DFT results

With r2SCAN+rVV10 with HSE06 band edges, we obtain for I4/mmm Sr4As2O(001) on Ia-3 Sc2O3(100) a hole barrier from Sr4As2O into Sc2O3 of 4.14 eV and an electron barrier from Sc2O3 into Sr4As2O of 0.20 eV. With HSE06 with spin–orbit coupling, we obtain for the junction between Si1−xGex (x = 0.5625) and Ge on Si0.375Ge0.625(110) an electron barrier from Si0.4375Ge0.5625 into Ge of 0.060 eV, a hole barrier from Si0.4375Ge0.5625 into Ge of -0.442 eV, a theoretical band gap E_g of Si0.4375Ge0.5625 of 0.984 eV and a theoretical band gap E_g of Ge of 0.602 eV. With r2SCAN+rVV10, we obtain for the orthorhombic Cu3Sn(100)/L12 ScRh3(111) interface a work of separation of 3.56 J/m2, a shortest film–substrate distance of 2.62 Å and a contact potential difference Φ(Cu3Sn) − Φ(ScRh3) of 0.43 eV. Calculations on the V3Rh/GaN(000-1) contact with r2SCAN with HSE06 band edges (remark: this method failed its lab check) yield an E_c − E_F at the interface of 1.06 eV and an E_F − E_v at the interface of 2.09 eV. With r2SCAN+rVV10, we obtain for the Sc(0001)–TiAl-terminated Ti3AlC(001) (antiperovskite type) interface a work of separation of 2.91 J/m2, a W_adh (upper limit 2 × metal surface energy) of 2.91 J/m2, a contact angle of 20 ° and an interface distance d_int of 2.36 Å. Calculations on PtSi(110)/Si0.5Ge0.5(111) interface with interstitial Cl (1.25 × 10¹⁴ atoms per square centimeter) with HSE06 (remark: the Fermi level reaches a band edge; a lone dopant may differ; an idealized interface; the same calculation in r2SCAN failed its lab check) yield a barrier height for electrons (Φ_B,n) of 0.87 eV and a SBH for holes of 0.05 eV. With r2SCAN with HSE06 band edges, we obtain for the VRh3/ZnO(0001) contact (remark: this method failed its lab check) an E_c − E_F at the interface of -1.15 eV and an E_F − E_v at the interface of 3.65 eV. Calculations on Al0.1875Ga0.8125As0.25P0.75/GaAs0.3125P0.6875 on GaAs0.375P0.625(110) with HSE06 with spin–orbit coupling yield an electron barrier from Al0.1875Ga0.8125As0.25P0.75 into GaAs0.3125P0.6875 of 0.110 eV, a hole barrier from Al0.1875Ga0.8125As0.25P0.75 into GaAs0.3125P0.6875 of -0.145 eV, a theoretical band gap E_g of Al0.1875Ga0.8125As0.25P0.75 of 2.103 eV and a theoretical band gap E_g of GaAs0.3125P0.6875 of 2.068 eV. With r2SCAN+rVV10 with HSE06 band edges, we obtain for tetragonal CdZnTe2(001) [zincblende (100)]/orthorhombic PtGeSe(010) a hole barrier from CdZnTe2 into PtGeSe of 0.12 eV and an electron barrier from PtGeSe into CdZnTe2 of 0.75 eV. Calculations on tetragonal CdSnP2(110)/tetragonal InGaAs2(100) [zincblende (110)] with HSE06 (remark: not checked against measurements) yield a hole barrier from CdSnP2 into InGaAs2 of -0.44 eV and an electron barrier from InGaAs2 into CdSnP2 of 0.18 eV. With r2SCAN+rVV10, we obtain for the cubic LaRu2(111)/hexagonal Ti2AlC(0001) interface a work of separation of 3.02 J/m2, a shortest film–substrate distance of 2.55 Å and a contact potential difference Φ(LaRu2) − Φ(Ti2AlC) of -2.04 eV. With r2SCAN+rVV10 with HSE06 band edges, we obtain for trigonal Pr2O2S(01-11)/wurtzite-stannite Cu2ZnSiS4(110) (remark: 4f levels left out) a hole barrier from Pr2O2S into Cu2ZnSiS4 of -1.33 eV and an electron barrier from Cu2ZnSiS4 into Pr2O2S of -0.16 eV. With a dielectric-dependent hybrid with spin–orbit coupling, we obtain for SrSnO3/Ba0.5Pb0.5Zr0.25Ti0.75O3 on Ba0.5Pb0.5Zr0.25Ti0.75O3(001) (remark: this method failed a lab check: barrier for electrons) an electron barrier from SrSnO3 into Ba0.5Pb0.5Zr0.25Ti0.75O3 of -0.375 eV. Calculations on tetragonal ZnGeAs2(110)/tetragonal Ga2AsP(100) [zincblende (110)] with r2SCAN+rVV10 with HSE06 band edges (remark: not checked against measurements) yield a hole barrier from ZnGeAs2 into Ga2AsP of 0.28 eV and an electron barrier from Ga2AsP into ZnGeAs2 of -0.46 eV. With r2SCAN+rVV10, we obtain for Ir(111) on Y2Si2O7(110) (thortveitite structure) an interface distance d_int of 2.20 Å. With r2SCAN, we obtain for NiSb on CdSe(0001) an interfacial energy γ of 0.74 J/m2. Calculations on I4/mmm Ba2ZrS4(001) on P42/nmc ZrO2(001) with r2SCAN+rVV10 yield a work of separation of 0.87 J/m2, a shortest film–substrate distance of 2.67 Å and an interface dipole of -1.67 eV. Calculations on Fm-3m Au(111) on P21/c MoO2(100) with r2SCAN+rVV10 yield a work of separation of 1.08 J/m2, a shortest film–substrate distance of 2.43 Å and a contact potential difference Φ(Au) − Φ(MoO2) of 1.04 eV. Calculations on the junction between KTaO3 and PbHfxSn1−xO3 (x = 0.5) on BiInO3(001) with a dielectric-dependent hybrid with spin–orbit coupling yield a hole barrier from KTaO3 into PbHf0.5Sn0.5O3 of -0.522 eV, a theoretical band gap E_g of KTaO3 of 3.552 eV and a theoretical band gap E_g of PbHf0.5Sn0.5O3 of 3.574 eV. With r2SCAN+rVV10 with HSE06 band edges, we obtain for tetragonal SrO2(001)/HfO2(001) (Pbca) a hole barrier from SrO2 into HfO2 of 0.30 eV and an electron barrier from HfO2 into SrO2 of -1.00 eV. Calculations on I41/amd YSi2(103) on P21 Te2O5(100) with r2SCAN+rVV10 yield a shortest film–substrate distance of 1.64 Å and an interface dipole of -2.01 eV. Calculations on trigonal SrMg2Bi2(10-11)/hexagonal BN(0001) with r2SCAN+rVV10 with HSE06 band edges yield a hole barrier from SrMg2Bi2 into BN of 3.60 eV and an electron barrier from BN into SrMg2Bi2 of -1.36 eV. Calculations on Ni(111) on BeAl2O4(100) (olivine structure) with r2SCAN+rVV10 with HSE06 band edges yield an E_c − E_F at the interface of 5.16 eV. Calculations on Pt(111) on Si-ended La2SiO5(010) (X1 oxyorthosilicate structure) with r2SCAN+rVV10 with HSE06 band edges yield an E_c − E_F at the interface of 3.19 eV. With r2SCAN, we obtain for O substituting for As at the Au(001)/GaAs(001) interface (1.56 × 10¹⁴ atoms per square centimeter) (remark: an idealized interface; this method failed its lab check on Si and Ge) an energy at the As site in bulk GaAs relative to the main interface site of 1.10 eV, an energy change on moving the impurity from the main interface site to the arsenic site in the eighth atomic layer of GaAs of 1.03 eV, a relative energy E_rel at the arsenic site in the 4th atomic plane of GaAs (main interface site as reference) of 0.68 eV and a substitutional impurity energy on the arsenic site in the second atomic plane of GaAs, referenced to the principal interface site of 0.00 eV. Calculations on the cubic MgPd(100)/sillenite-type Bi12SiO20(100) interface with r2SCAN+rVV10 (remark: this method failed a lab check: work of separation) yield a work of separation of 1.63 J/m2. Calculations on the junction between GaP1−xSbx (x = 0.625) and GaAs1−xPx (x = 0.1875) on GaAs(001) with HSE06 with spin–orbit coupling yield an electron barrier from GaP0.375Sb0.625 into GaAs0.8125P0.1875 of -0.157 eV, a hole barrier from GaP0.375Sb0.625 into GaAs0.8125P0.1875 of 0.697 eV, a theoretical band gap E_g of GaP0.375Sb0.625 of 0.919 eV and a theoretical band gap E_g of GaAs0.8125P0.1875 of 1.459 eV. With r2SCAN+rVV10 with HSE06 band edges, we obtain for monoclinic HgCdO2(100)/tetragonal RbN3(100) a hole barrier from HgCdO2 into RbN3 of 0.14 eV and an electron barrier from RbN3 into HgCdO2 of -3.57 eV. Calculations on the trigonal Sc2C(01-11)/cubic ScPdSb(110) contact with r2SCAN+rVV10 with HSE06 band edges (remark: this method failed a lab check: a barrier's change between two metals on one substrate) yield an E_c − E_F at the interface of 0.46 eV and an E_F − E_v at the interface of -0.06 eV. With a dielectric-dependent hybrid with spin–orbit coupling, we obtain for the junction between BaTiO3 and SrSnO3 on SrSnO3(001) (remark: this method failed a lab check: barrier for electrons) an electron barrier from BaTiO3 into SrSnO3 of 0.195 eV. With r2SCAN+rVV10, we obtain for the wurtzite-stannite Cu2CdSiS4(010)/tetragonal KrF2(101) interface a work of separation of 1.82 J/m2, a shortest film–substrate distance of 1.77 Å and an interface dipole of -1.63 eV. With HSE06, we obtain for tetragonal CdSiAs2(110)/tetragonal AgInS2(110), lattice match 3 (remark: this method missed its lab check) a hole barrier from CdSiAs2 into AgInS2 of 0.59 eV and an electron barrier from AgInS2 into CdSiAs2 of 0.59 eV.